First-principles data

DFT-r2SCAN predicts that the Σ17 (530)[001] symmetric tilt grain boundary in diamond-structure germanium (remark: from thin grains and few k-points, so it can be tenths of an eV off) has a highest occupied level relative to the bulk valence band maximum of -0.10 eV and a lowest empty level relative to the bulk conduction band minimum of -0.23 eV.